Computed values

compound	space group	case	method	remark	result
monoclinic Ca2 Ge3 O8	#12	Co_Ge defect, at (0, 0, 0) on Wyckoff site 2a, growth optimized to form this defect	r²SCAN with HSE06 band edges	-	defect formation energy at mid-gap 0.47 eV
2H-MoS2	#194	Zn_Mo defect, optimal growth conditions for forming the defect	r²SCAN+rVV10 with HSE06 band edges	further charges may be stable	formation energy (charge 0, Fermi level at VBM) 4.32 eV; formation energy (charge -1, Fermi level at VBM) 4.69 eV; formation energy (charge -2, Fermi level at VBM) 5.74 eV
diamond (C)	-	Sn_C-As_C associate	HSE06 hybrid DFT	As_C–Sn_C(0) may not be converged	Eb for EF at the CBM (positive = bound) -2.34 eV; Eb for neutral pair from neutral constituents (positive = bound) -2.34 eV
rhombohedral C6 Ca1	#166	(0001)-oriented surface, terminated by 6 C, with Ca beneath	r2SCAN meta-GGA	-	E_vac − EF 3.56 eV